Computed values

Crystal & Case & Method & Remark & Harmonic vibrational frequency [cm-1] \\
\hline
NH$_{2}$/H-terminated Si(100)-(2×1) (one of each per dimer, all NH$_{2}$ on the same side of the dimer row) & band of the rock of NH2 bonded to Si (the higher in wavenumber of 2 such; one mode per cell) at the reacting site after the step N-H* + MoO2Cl2 → N-MoO2Cl* + HCl, 1.2 nm² cell & DFT (PBEsol) & the product may have lower forms & 868 \\
α-cristobalite SiO$_{2}$(101) surface with 4.9 single silanol groups per nm² & band of the O-H stretch of weakly hydrogen-bonded OH bonded to Si (the lower in wavenumber of 2 such; one mode per cell) at the reacting site after the step O-H* + HfCl4 → O-HfCl3* + HCl, 1.6 nm² cell & DFT (PBEsol) & such values missed their lab check in r2SCAN+rVV10; the product may have lower forms & 3441 \\